Calculated properties

Q: What does rev-vdW-DF2 give for an ordered monolayer of the thiol C12H10S (R-SH → RS* + ½ H2, R = biphenyl-4-yl) on unmodified cobalt (0001) (3.17 molecules per square nanometre, with 1 in the computational cell) (remark: this kind of calculation missed its lab check; such tilts were far too large)?
A: The tail-group tilt (from surface normal) is 46 deg.